Calculated properties

Calculations on NaLiCoSnO4 (P2/m) with SOGGA (remark: doubtful: it includes the strain energy of another functional's geometry) yield a ΔE_mix vs. P2/m Na2CoSnO4 and P2/m Li2CoSnO4 of 32.71 meV atom⁻¹.